Within PET-OMat-S (machine-learned potential), AlInNa<sub>2</sub>Se<sub>4</sub> (No. 82) is found to have a formation enthalpy of -0.94 eV per atom. CuPt<sub>6</sub>Cr (No. 123) (ordering with P4/mmm symmetry, 67% of pairs unlike) was studied in PBEsol+DMFT, where its calculated bandgap equals 0.00 eV. Pd3Cu3Au2 (Cmmm) (-1% biaxial strain in the (001) plane) was studied in r²SCAN, where its average volume per atom equals 14.3 Å³/atom. Within r²SCAN, lanthanum yttrium oxide (No. 148) (+1.5% biaxial strain in (11-20), no Poisson relaxation) is found to have a conduction-band effective mass of 0.61 m0.